First-principles data

formula & system & theory & remark & C_Q(⁷¹Ga) [MHz] \\
\hline
low-density non-crystalline InGaZnO4 (mass density 5.53 g/cm³) & Ga atom (bonded to 4 O; 2.48 Å from the defect) at an O vacancy (charge +2; the missing O was bonded to 3 In and 1 Ga; nearest metals In at 1.7 Å, Ga at 2.5 Å, In at 2.5 Å, In at 2.6 Å and Zn at 3.0 Å) & HSE06 on r2SCAN geometries & such values missed their lab check; a learned potential made the glass; includes a lasting rearrangement of the glass & 20.6 \\